First-principles data

| formula | space group | system | method | remark | result |
|---|---|---|---|---|---|
| hydroxylated α-Al2O3(0001), with 15.3 bridging OH per nm² | - | C atom (in a molecule with no bond to the surface; bonded to 2 H, O and C; one of 4 alike) of intact adsorbed Si(OEt)4, coverage 0.73 per nm² | PBEsol ΔSCF on r2SCAN+rVV10 geometries | its lab check passed, but had no case like this | core-level C 1s binding energy (from the vacuum level of the adsorbate-free surface, calibrated to one measured line) 291.10 eV |
| α-cristobalite SiO2(101) surface with 4.9 single silanol groups per nm² | - | band of the Si-O stretch of OH bonded to Si (mixed with the bend of OH bonded to Si; motion of the slab's own bonds; the lower in wavenumber of 2 such; 2 modes per cell) at the reacting site before the step O-MoOCl3* + NH3 → O-MoOCl2(NH2)* + HCl (earlier: MoOCl4 binds at O-H and loses Cl as HCl), 1.6 nm² supercell | DFT (PBEsol) | not checked against measurements; less sure, as it couples to atoms that were held | infrared intensity (per cell, field normal to the surface) 58 km/mol |
| zinc-blende Si0.5Ge0.5 | - | (Ga(Si)–Ga(Si)) defect complex, an ordered alloy, charge -1, spin 1/2, about C2v symmetry, nucleus: Si with 4 Ge at 2.37 to 2.41 Å, 2.37 Å from the atom with the most spin, mean of 2 alike | r2SCAN on HSE06 geometries | the cell is far too small for this state | net spin on the atom (in its Voronoi cell) 0.005 electrons |
| bare Au(111) facet | - | reaction H2O → OH* + H* (dissociative adsorption), surface cell area 1.16 nm² | RPBE//r2SCAN+rVV10 | r2SCAN+rVV10 missed its lab check on barriers | activation barrier (from the adsorbed state) 2.15 eV; transition-state energy (relative to the separated reactants) 2.25 eV; reverse barrier 0.19 eV; overall barrier (largest rise from any state to a later one) 2.25 eV |
| reaction Hf(MeCp)(CH3)* → Hf(CH3)* + (MeCp)* on Si-terminated HfSi(210) (axes b < c < a) | - | - | harmonic transition-state theory on r2SCAN+rVV10//rev-vdW-DF2 | the same calculation in rev-vdW-DF2 missed its lab check on barriers | log10 of the forward rate constant in s⁻¹ (200 °C) -12.9; log10 of the forward rate constant in s⁻¹ (300 °C) -8.4; log10 of the forward rate constant in s⁻¹ (400 °C) -5.2; log10 of the backward rate constant in s⁻¹ (300 °C, per site at unit coverages) 6.7 |
| Cl-doped GaN (P63mc, 2.78% of N sites substituted, 1.2×10²¹ cm⁻³) | - | periodically repeated neutral dopants, lattice constants fixed at the undoped r2SCAN values, no SOC | r2SCAN meta-GGA | not checked against measurements | shift of the valence band edge on doping (aligned at the host's cores) -0.083 eV; spectral weight kept by the valence band edge 93 %; share of the valence band edge on Cl 0.3 %; shift of the conduction band edge on doping (aligned at the host's cores) -0.131 eV; spectral weight kept by the conduction band edge 97 %; share of the conduction band edge on Cl 0.7 % |
| amorphous InGaZnO4 surface with 6.9 OH groups per nm² | - | band of the Si-Cl stretch of Cl bonded to Si (mixed with the Si-Si stretch of Si bonded to three Cl and Si; the higher in wavenumber of 2 such; one mode per cell) at the reacting site after the step O-Si(SiCl3)Cl2* + H2O → O-Si(SiCl3)Cl(OH)* + HCl (earlier: Si2Cl6 binds at O-H and loses Cl as HCl; SiCl3 = trichlorosilyl), 1.2 nm² supercell | rev-vdW-DF2 | not checked against measurements; one small patch, and a learned potential made the glass; the product may have lower forms | infrared intensity (per cell, field normal to the surface) 5.6 km/mol |
| bare tetragonal SrTiO3(001), TiO2-ended | - | ordered monolayer of the phosphonic acid C10H6F17O3P (R-PO(OH)2 → RPO3H* + H*, R = 1H,1H,2H,2H-perfluorodecyl, H* on a surface anion), packing density 3.3 molecules/nm², 1 per supercell | rev-vdW-DF2 | not checked against measurements | reaction energy per molecule (from the uncoated surface and the gas, negative if favourable) -3.68 eV; reaction energy per area (from the uncoated surface and the gas, negative if favourable) -12.2 eV/nm² |
| Ta2O5 (amorphous) | - | reaction Ta-O + HCl → Ta-Cl + H-O of one molecule with one Ta-O bond, single typical site: bond length 1.93 Å, Ta under attack with 5 O neighbors, departing O with 2 Ta neighbors and a bond angle of 135° | PBE0-D3(BJ) on r2SCAN+rVV10 geometries | a learned potential made the glass | computed gap of the cell at Γ (before the molecule comes) 5.48 eV |
| amorphous gallium zinc oxide with an atomic Ga:Zn ratio of 2:1 | - | Ga atom (bonded to 4 O; 3.85 Å from the defect) at an O vacancy holding one H (charge -1; as H on metal; the missing O was bonded to 2 Ga and 1 Zn; nearest metals Ga at 1.6 Å, Zn at 1.8 Å, Ga at 3.1 Å, Zn at 3.4 Å and Ga at 3.5 Å) | LAK on r2SCAN geometries | such values missed their lab check; a learned potential made the glass; metals trap two of the electrons | quadrupole coupling C_Q of ⁷¹Ga -17.2 MHz |
| bare (111)-oriented silver surface | - | ordered monolayer of the phosphonic acid C18H39O3P (R-PO(OH)2 → RPO3* + H2, R = octadecyl) | optB88-vdW on rev-vdW-DF2 geometries | this kind of calculation missed its lab check | packing density with the lowest energy per molecule (out of 3.47, 3.97 and 4.63) 3.47 molecules/nm² |
| 4H-silicon carbide | - | (P(Si)–Ti(Si)) defect complex, 4H polytype, charge 0, spin 1/2, on the quasi-cubic site of Si and the quasi-cubic site of Si, about C1 symmetry, nucleus: Si with 4 C at 1.84 to 1.89 Å, 3.09 Å from the atom with the most spin | r2SCAN on HSE06 geometries | the isotropic part lacks core polarization | isotropic ²⁹Si hyperfine coupling a -29.0 MHz; axial ²⁹Si hyperfine coupling b (A∥ = a + 2b) -2.00 MHz |
| amorphous In-Ga-Zn oxide (In:Ga:Zn = 3:2:1) | - | 36 In atoms, defect-free, quenched sample 8 | HSE06 on r2SCAN geometries | such values missed their lab check, which had only other elements; a learned potential made the glass | mean size of the quadrupole coupling C_Q of ¹¹⁵In (over all) 232 MHz; mean size of the quadrupole coupling C_Q of ¹¹⁵In (over the 14 bonded to 5 O) 238 MHz; mean size of the quadrupole coupling C_Q of ¹¹⁵In (over the 21 bonded to 6 O) 218 MHz |
| amorphous Ga-Zn oxide (Ga:Zn = 1:1) | - | Zn atom (bonded to 4 O; 3.70 Å from the defect) at an O vacancy (charge 0; the missing O was bonded to 2 Ga and 1 Zn; nearest metals Zn at 1.5 Å, Ga at 1.6 Å, Ga at 2.5 Å, Zn at 3.0 Å and Ga at 3.3 Å) | LAK on r2SCAN geometries | such values missed their lab check; a learned potential made the glass | quadrupole coupling C_Q of ⁶⁷Zn 19.5 MHz |
| surface step SiI2N(CH3)2* → N(CH3)2* + SiI2* on silicon/titanium-terminated C54-TiSi2(131), cell axes a < b < c | - | - | rev-vdW-DF2 | further bonds break past the saddle | N-Si distance in the transition state (breaking bond) 3.46 Å; magnitude of the transition state's imaginary frequency (rigid slab) 28 cm-1; net Bader charge on the adsorbate in the transition state -0.89 e; zero-point correction to the forward barrier -0.07 eV |
| monoclinic HfO2 | P21/c | Si on Hf's site next to interstitial Cu, charge 0, spin 1/2, about C1 symmetry, nucleus: O with 1 Si at 1.64 Å and 2 Hf at 2.10 to 2.17 Å, 3.36 Å from the atom with the most spin | DD-PBE0 on HSE06 geometries | - | isotropic ¹⁷O hyperfine coupling a -32.6 MHz; axial ¹⁷O hyperfine coupling b (A∥ = a + 2b) -6.30 MHz; quadrupole coupling eQVzz/h of ¹⁷O -2.77 MHz; net spin on the atom (in its Voronoi cell) 0.037 electrons |
| NH3-assisted hydrolysis of the Si–H bond in SiH3-H in aqueous solution | - | 3 additional explicit water molecules, 1 M etchant, associative mechanism | ωB97M-V/C-PCM//B3LYP-D4 | this method missed its lab check; rough, as its top isn't a saddle | Gibbs energy barrier at 25 °C (largest rise from the reactants or any minimum reached first) 97.1 kJ/mol; log10 of the Eyring rate per bond in s⁻¹ (25 °C, 1 mol/L of etchant) -4.2 |
| amorphous phase of In-Ga-Zn-O with 1:1:4 cation stoichiometry | - | O atom (bonded to 4 Zn; 3.55 Å from the defect) at an O vacancy (charge +2; the missing O was bonded to 1 Ga and 2 Zn; nearest metals Zn at 2.1 Å, Zn at 2.3 Å, Ga at 2.9 Å, Zn at 3.1 Å and Zn at 3.2 Å) | r2SCAN meta-GGA | not checked against measurements; a learned potential made the glass; without the cell's charged background, about 0.2 eV higher per unit of positive charge; with the core hole its sign may differ | initial-state O 1s binding-energy shift (relative to its element's mean in the defect-free film) 0.06 eV; initial-state O 1s binding-energy shift (relative to the same atom without the defect) -0.03 eV |
| Ni monomer on Rh(111) | - | - | transition-state theory on PBEsol | the same calculation in r2SCAN+rVV10 missed its lab check on barriers; only a scale, as the barrier is under 3 kT | rate per path of hopping in the easiest direction (400 °C) 1.9e+11 s⁻¹ |
| ligand-exchange intermediate for Ti(CH3)Cl3(g) + AlH(CH3)2(g) → TiH(CH3)Cl2(g) + Al(CH3)2Cl(g) | - | on the singlet surface, new bonds made with the old ones still present | ωB97M-V//ωB97X-D3(BJ) | not checked against measurements | enthalpy at 298 K relative to the separated reactants -87.5 kJ/mol |
| fluorinated (111)-oriented slab of bixbyite In2O3 with 3.4 × 10¹⁴ fluorine atoms per cm² | - | ligand transfer F* + HBr → Br* + HF, which hands Br to a top In atom (originally bonded to 3 O and 3 F), surface unit cell of 1.78 nm² | rev-vdW-DF2//r2SCAN+rVV10 | not checked against measurements | energy of the most strongly bound state found (relative to the separated reactants) -1.70 eV; reaction energy (from the most strongly bound state found to the separated products) 0.92 eV |
| fluorinated anatase TiO2(101), with 10.3 F per nm² | - | ligand transfer F* + AlCl(CH3)2 → CH3* + AlFCl(CH3), which hands CH3 to a top Ti atom (originally bonded to 4 O and 2 F), 1.16 nm² cell | RPBE//r2SCAN+rVV10 | r2SCAN+rVV10 missed its lab check on barriers; a higher saddle may lie on the way; the path was followed in a higher electronic state | transition-state energy (relative to the separated reactants) 1.04 eV; reverse barrier (from the adsorbed products) 0.30 eV |
| amorphous indium gallium oxide with an atomic In:Ga ratio of 2:1 | - | O atom (bonded to 2 In and 1 Ga at 1.84 to 2.57 Å), pristine structure from quench run 8 | r2SCAN meta-GGA | such values missed their lab check; a learned potential made the glass | quadrupole coupling C_Q of ¹⁷O 4.44 MHz; field-gradient asymmetry η 0.87 |
| CH3N(CH3)CH2C(CH3)O adsorbed on Al/Cu-terminated η2-CuAl(001) (axes b < c < a) | - | - | optB88-vdW//rev-vdW-DF2 | the same calculation in rev-vdW-DF2 missed its lab check on binding energies | harmonic free energy of adsorption at 10 Pa (200 °C) -1.38 eV; harmonic free energy of adsorption at 10 Pa (300 °C) -1.05 eV; harmonic free energy of adsorption at 10 Pa (400 °C) -0.72 eV |
| Ru(0001) with no preadsorbed species | - | band of the Ta-N stretch of N bonded to two C and Ta (2 modes per cell) at the reacting site after the step Ta(NMe2)5 → Ta(NMe2)4* + NMe2*, 1.0 nm² supercell | rev-vdW-DF2 | the product may have lower forms | mean length of the stretching bonds 2.091 Å |
| perovskite SrHfO3 with 1 Zn for Hf and 2 Ta for Hf in 8 formula units | - | lowest arrangement found, stress-free, space group P-1, pseudocubic axes a ≤ b ≤ c | PBEsol on r2SCAN+rVV10 geometries | not checked against measurements | mean Born effective charge of O along a -2.74 e; mean Born effective charge of O along b -2.72 e; mean Born effective charge of O along c -2.73 e |
| a shorted capacitor of polar (Pca21) ZrO2 (001) between W(110) electrodes | - | 8 cation planes thick, bcc W strained to fit the film, abrupt single-domain model, polarization counted from cubic fluorite, with 1/2 O added and 1/2 H added for each outermost cation at its top interface, polarized away from the top interface | TASK on r2SCAN+rVV10 geometries | not checked against measurements | out-of-plane electric field in the film (negative if it opposes the polarization) 2.6 MV/cm |
| hydroxylated hexagonal La2O3(0001) surface with 10.0 OH/nm² | - | band of the Hf-O stretch of OH bonded to Hf and La (one mode per cell) at the reacting site after the step O-HfCl3* + H2O → O-HfCl2(OH)* + HCl (earlier: HfCl4 binds at O-H and loses Cl as HCl), 1.2 nm² supercell | r2SCAN+rVV10 | not checked against measurements; one of several forms of this termination; the product may have lower forms; less sure, as it couples to atoms that were held | infrared intensity (per cell, field normal to the surface) 8.7 km/mol |
| the reaction Ti(CH2)(CH3)Cp2* → Ti(CH3)Cp2* + CH2* on Si/Ti-terminated Ti5Si3(0001) | - | - | harmonic transition-state theory on r2SCAN+rVV10//rev-vdW-DF2 | the same calculation in rev-vdW-DF2 missed its lab check on barriers; a bond is so stretched that an adsorbate may be little more than its pieces; run without spin, with rev-vdW-DF2's change with spin added; the program warned about an electronic state; an adsorbate's ring lies on the surface, and has nearly left its metal; the barrier may be far too high, as the path may not begin at the reactant's lowest pose | log10 of the forward rate constant in s⁻¹ (200 °C) 0.9; log10 of the forward rate constant in s⁻¹ (300 °C) 2.9; log10 of the forward rate constant in s⁻¹ (400 °C) 4.4 |
| reaction Mo(PhEt)2* → Mo(PhEt)* + PhEt* on Mo(110) precovered with 0.6 PhEt per nm² | - | 1.75 nm² cell, PhEt: ethylbenzene | harmonic transition-state theory on r2SCAN+rVV10//rev-vdW-DF2 | the same calculation in rev-vdW-DF2 missed its lab check on clean surfaces' barriers; the path may rise further; only an estimate, as no saddle converged; may be too fast, as any rise to the separated fragments isn't counted | log10 of the forward rate constant in s⁻¹ (200 °C) 3.2; log10 of the forward rate constant in s⁻¹ (300 °C) 4.9; log10 of the forward rate constant in s⁻¹ (400 °C) 6.0 |
| lone Zn adatom at a square-microfaceted A step on Ir(111) | - | - | DFT (PBEsol) | the same calculation in r2SCAN+rVV10 missed its lab check on barriers | hopping barrier on the upper terrace 0.129 eV; hopping barrier along the step's foot 0.632 eV; barrier for descending the step by a hop, from its upper edge 0.067 eV; Ehrlich-Schwoebel barrier by a hop (descent saddle less terrace saddle) -0.088 eV |
| bare Si(001)-(2×1) surface, biaxial strain +1.5% | - | reaction Sb (adatom) + Si (top layer) → Sb (top layer) + Si (adatom) (an adatom's exchange into the top layer), surface cell area 2.44 nm² | r2SCAN+rVV10 | not checked against measurements; a bare dimer is flat rather than buckled in some state; on this stretched face a flat dimer may be lower | reaction energy -0.20 eV |